DFT results

[vdW-DF-C09] HfV2O6 [C222], -3% isotropic strain within the (100) plane: D(E) averaged from about 0.2 eV below to about 0.2 eV above EF = 0.267 states/eV per atom, spin polarization near the Fermi level = 95.50 %, largest single-site spin moment (m_max) = 0.915 μB
[DFT-LDA] C14 YOs2 [P6_3/mmc], -1.5% isotropic strain within the (0001) plane: D(E) averaged from about 0.4 eV below to about 0.4 eV above EF = 0.822 states/eV per atom, average in-plane stress (tensile positive) = -5.901 GPa
[r2SCAN meta-GGA] NaLaZr2O6 [Amm2], at the lattice parameters of NaLaTi2O6: calculated min. direct gap = 3.765 eV
[mBJ] Pb2ZrHfO6 [Cm] (remark: doubtful): electron effective mass m* = 0.43 m0
[DFT-LDA] ordered Hf0.2Ti0.8Se2 [P-3m1], -2.4% isotropic strain within the (0001) plane: D(E) averaged from about 0.4 eV below to about 0.4 eV above EF = 0.325 states/eV per atom
[DFT (PBE)] Cu2SnF6 [P-31m] (remark: doubtful: the cell is unstable against strain in DFT): C11 = 88.20 GPa, C12 = 69.58 GPa, C13 = 70.65 GPa, C33 = 102.3 GPa, C44 = -32.29 GPa
[DFT (PBE)] Ti6Fe16Ir7 [Fm-3m]: unit-cell edge length a = 11.74 Å
[DFT (PBEsol)] PtCrO2 [C2/m], ε_[001] = +3.6%, uniaxial: cell volume per atom = 10.8 Å³/atom